RPBE+D3 run on ordered Cd0.25Mg0.25Zn0.5O (space group Amm2, #38) (remark: doubtful: it includes the strain energy of another functional's geometry) finished: energy of mixing ΔE_mix (reference states: CdZn3O4 and CdMg3O4, both in space group Amm2) = -2.921 meV per atom
PBE run on ordered Ga0.2Al0.8As (space group I-4, #82), (100) surface, 13.5 Å slab finished: valence band maximum below the vacuum level = 4.93 eV
PW91 run on PdCoSi2 (space group P21, #4), (100) surface, 13.8 Å slab finished: electron work function = 4.68 eV
Stillinger-Weber (force field) run on Hg2SeTe (space group R3m), (11-20) surface, 11.2 Å film finished: specific surface energy = 0.45 J/m2
PBEsol run on InGa2P3 (space group I-4m2), Sn substituting for In, 1 in 5 finished: calculated largest gap near E_F = 1.053 eV, calculated energy gap between occupied and unoccupied states = 0.000 eV
PBEsol run on Cd2CaC3N6 (space group C2/m, #12) finished: directional harmonic mean hole mass ⟨1/m_h*⟩⁻¹ = 1.349 m0, VRH shear modulus G = 22.00 GPa, Hill Young's modulus E_H = 60.97 GPa, frequency of the highest optical mode at Γ in the computed cell = 2060 cm⁻¹, energy of mixing ΔE_mix (reference states: CaCN2 and CdCN2, both in space group R-3m) = -0.690 meV per atom, Poisson's ratio (Voigt–Reuss–Hill average) = 0.386
PBEsol run on ordered In0.5Ga0.5Sb (space group Cm, #8), (010) surface, 5.7 Å slab finished: mean nearest-neighbor separation = 2.904 Å, slab thickness d between the centres of the outermost atoms = 3.557 Å, shortest interatomic contact = 2.864 Å
PBE run on MgCdZnO3 (space group P3m1), (11-20) surface, 6.7 Å film finished: electron affinity (EA) = 4.31 eV